Simulation summary

Crystal; Space group; Case; Functional; Mean radial shift ⟨Δr⟩ of the defect's first neighbours (negative if inward) [Å]; Maximum host-atom displacement [Å]
CZTS; I-4; S_Sn× center, 32-atom cell; PBEsol; -0.014; 0.217
Ge2SiN4; P21/m; neutral Si-on-Ge antisite (site 2 of 2), 28-atom cell; r²SCAN; -0.081; 0.090
Ti2ZrHfN4; Pmmm; Hf_Zr× center, 32-atom cell; r²SCAN; -0.024; 0.024
InAlO3; R3c; V_O× center, 40-atom cell; LDA; -0.025; 0.399
manganese phosphide; Pnma; V_Mn× center, 32-atom cell; PBEsol; -0.061; 0.121
HfSiTe; P4/nmm; neutral Hf vacancy, 24-atom cell; r2SCAN+D3(BJ); -0.025; 0.069
zinc blende gallium phosphide; -; V_P× center, 32-atom cell; PBE; -0.162; 0.162
tohdite (HAl5O8); -; V_O× center (site 3 of 4), 28-atom cell; r²SCAN; -0.043; 0.055
SiGe; Imm2; neutral Si-on-Ge antisite (site 4 of 5), 50-atom cell; PBE; -0.045; 0.045
orthorhombic indium monosulfide; -; V_S× center, 32-atom cell; PBEsol; -0.340; 0.389
Zn4TeSe3; P-43m; V_Te× center, 32-atom cell; PBE; -0.215; 0.872
LuAP; R3c; V_Al× center, 40-atom cell; PBEsol; 0.118; 0.411
HfTiO4; P-421m; neutral Hf-on-Ti antisite, 24-atom cell; PBEsol; 0.083; 0.118
Pt2Pd2GeSi; Pmmm; neutral Pt vacancy, 24-atom cell; r²SCAN; -0.029; 0.099
TiHfS3Se; P3m1; V_Se× center, 24-atom cell; PBE+D3(BJ); 0.023; 0.023
Ni2YLaC4; Pmm2; La_Y× center, 32-atom cell; PBE; 0.075; 0.139
GeSi13; Cm; Ge_Si× center (site 1 of 13), 42-atom cell; PBEsol; 0.038; 0.038
PtSnS4; Imma; Sn_Pt× center, 24-atom cell; PBEsol; 0.182; 0.202
W2S3Se; P3m1; V_Se× center, 24-atom cell; PBE+D3(BJ); -0.063; 0.081
Ti5CP4; C2/m; neutral Ti vacancy (site 3 of 3), 30-atom cell; PBEsol; -0.008; 0.174
SnHfO4; Cmmm; V_O× center (next to 1 Hf and 2 Sn), under +1.6% of biaxial strain in the (100) plane ({110} on the underlying tetragonal axes), 24-atom cell; PBE; -0.012; 0.164
CuAl2-type chromium diantimonide; -; V_Cr× center, 24-atom cell; PBE; 0.042; 0.095
Sn3GeO8; Pmmm; neutral Sn vacancy (site 1 of 3), 24-atom cell; PBEsol; 0.032; 0.054
Ta4C3; R3m; V_Ta× center (site 1 of 4), 28-atom cell; PBE; 0.037; 0.088
AlGaInP3; Imm2; In_Ga× center, 30-atom cell; PBE; 0.143; 0.149
Al4Sr; I4/mmm; V_Al× center (4-fold site), 45-atom cell; r²SCAN; -0.101; 0.104
A15 Ti3Hg; Pm-3n; neutral Ti vacancy, 32-atom cell; PBE; -0.016; 0.128
Pt2YKP2; Pmm2; V_K× center, 24-atom cell; PBE; -0.105; 0.212
AlGa4As5; R3m; V_Ga× center (site 1 of 4), 40-atom cell; PBEsol; -0.247; 0.365
SnSSe; P3m1; V_S× center (site 4 of 4), 36-atom cell; PBE+D3(BJ); 0.074; 0.627
Sc3InN4; Pmm2; In_Sc× center (site 2 of 3), 32-atom cell; r²SCAN; 0.046; 0.093
Ta6CN2; P312; neutral Ta vacancy, 27-atom cell; PBEsol; 0.012; 0.153